DFT results

Compound, Space group, Case, Method, Result, experiment
lithium silicide (Li₅Si₂), "R3̄m, No. 166", -, r²SCAN with the coupling to phonons, r2SCAN Sommerfeld coefficient 2.95 mJ/(mol K²), -
intermetallic Zr₂Nb₃Al, "R3̄m, No. 166", -, GGA-PBEsol, mean atomic volume 19.0 Å3/atom, -
Pd3W4S14, P312, -, optB86b-vdW, net magnetization 0.00 μB/atom, -
PbBeGeO4, Cm, -, r²SCAN, E_f -1.98 eV/atom, -
cesium barium cerium oxide (Cs₂BaCeO₄), "I4̄, No. 82", -, r²SCAN, E_f -2.51 eV/atom, -
potassium niobium sulfide (K₃NbS₄), "I4̄3m, No. 217", -, r²SCAN+D3, E_f -1.43 eV/atom, -
Na2BeZnP2, Ibam, -, r²SCAN, electronic part of the relative permittivity (ε_el) 7.23; minimum optical phonon frequency at q = 0 118 cm^-1; maximum phonon frequency ω_max at Γ (with NAC) 494 cm^-1, -
strontium zinc silicide (SrZnSi), "P6₃/mmc, No. 194", -, HSE, D_calc 4.16 g/cm3; energy relative to competing phases -61 meV/atom, "density 4.13 g/cm³ (Ni2In type, direct density measurement)"
BaPbO2, C2/c, -, r²SCAN, CBM effective mass 0.65 m_e, -
La₃NS₃, "Pnma, No. 62", -, r²SCAN, total (electronic + ionic) dielectric constant 20.0, -
SrGa₂GeO₆, "Cmcm, No. 63", temperature: 300, "Boltzmann equation in PET-MAD, on a structure that the potential relaxed and DFT didn't", "average lattice thermal conductivity at 300 K from the Boltzmann transport equation with a machine-learned potential 10.01 W/(m·K); largest eigenvalue of the κ_l tensor at 300 K (MLIP + BTE) 11.95 W/(m·K); min. principal κ_L (300 K, BTE, MLIP) 6.33 W/(m·K); lattice thermal conductivity anisotropy ratio κ_max/κ_min at 300 K (BTE, machine-learned potential) 1.89; mean phonon thermal conductivity κ_ph at 300 K for isotopically pure material (Boltzmann transport, machine-learned force field) 10.12 W/(m·K); average phonon linewidth as a percentage of frequency at 300 K from a BTE calculation with a machine learning potential (MLP) 1.8 %", -
intermetallic LiCaAuSn, "F4̄3m, No. 216", -, isotropic Eliashberg theory in PBEsol, superconducting T_c within the isotropic approximation to Eliashberg theory 0.0 K, -
intermetallic Zr₃In, "I4/mmm, No. 139", -, r²SCAN, charge-current spin polarization P_j (majority spin positive) 0.0 %, -
intermetallic ThAuSn, "P3m1, No. 156", -, r²SCAN, electrical resistivity of a square nanowire 8 nm wide at 300 K (r2SCAN) 74.0 μΩ·cm, -
Cd3ZnGe4O12, R3, -, r²SCAN, electron DOS mass 0.24 m_e; lightest principal electron mass 0.23 m_e; largest principal value of the conduction-band effective mass tensor 0.24 m_e; vertical energy gap from the conduction band edge to the next band up 2.81 eV; hole density-of-states effective mass 12.84 m_e; smallest principal effective mass of holes 3.99 m_e, -
dreyerite (bismuth vanadate), -, -, r²SCAN, total (electronic + ionic) dielectric constant 50.9, "BiVO4 (monoclinic scheelite): static permittivity 68 (ceramic, at microwave frequency)"
barium tin telluride (BaSnTe₂), "R3̄m, No. 166", -, r²SCAN+rVV10, highest hole effective mass in any crystal direction 0.84 m_e; energy separation between the highest and second-highest valence bands at the VBM k-point 0.78 eV; smallest splitting between the lowest and next conduction bands near the conduction band minimum 0.37 eV; smallest separation ΔE_min to the next band for near-edge hole states 0.62 eV; abs(E_c↑ − E_c↓) 0.00 eV; splitting between the spin-up and spin-down valence band maxima 0.00 eV, -
K₄HfTe₃Cl₂, "Cmcm, No. 63", -, derived from perturbation theory for the dielectric response (r²SCAN), highest principal index of refraction 3.09; max. principal BEC of Hf 10.91 e, -
calcium beryllium arsenide (CaBe₂As₂), "P3̄m1, No. 164", -, HSE06+D3, net magnetization 0.00 μB/atom, -
K2BaTi2N4, I41/acd, -, GGA-PBEsol, mean atomic volume 17.2 Å3/atom, -
β-molybdenum diboride, -, -, time-dependent LDA, main EELS peak energy (TDDFT) 25.7 eV, -
tin selenohypodiphosphate, "P2₁/c, No. 14", -, r²SCAN+rVV10 with independent particles and HSE06's gap, ε_∞ (IPA) 9.92; polarization-dependent absorption edge shift 0.35 eV; abs. coeff. (589 nm) 1.84 per μm, -
lanthanum osmium silicide (LaOs₂Si₂), "I4/mmm, No. 139", -, r²SCAN+rVV10, D_calc 10.76 g/cm3; energy relative to competing phases -104 meV/atom; energy of cohesion 6.96 eV/atom; total density of states (TDOS) at E_F 0.43 per eV per atom, -
K₂(OH)Br, "P2₁/m, No. 11", -, r²SCAN+rVV10, D_calc 2.62 g/cm3; energy relative to competing phases 5 meV/atom; energy of cohesion 3.38 eV/atom, -